Calculations on the reaction O-H* + Hf(NEtMe)4 → O-Hf(NEtMe)3* + HNEtMe (Hf(NEtMe)4 = tetrakis(ethylmethylamido)hafnium) at a full inhibitor layer of butylphosphonic acid (bound by BuPO3H2 + OH* → PC4H10O3* + H2O; 3.4 per nm²) on amorphous SiO2 with 4.1 OH per nm² (1.45 nm² cell, gas at 10 Pa) with transition-state theory on rev-vdW-DF2//r²SCAN+rVV10 (remark: not checked against measurements; from a constrained structure, not a true saddle; one patch of a glass that a learned potential made; the slab has a lower form; with estimated vibrations) yield a log10 of the rate constant of the reaction from the adsorbed state in s⁻¹ (250 °C) of -48.1.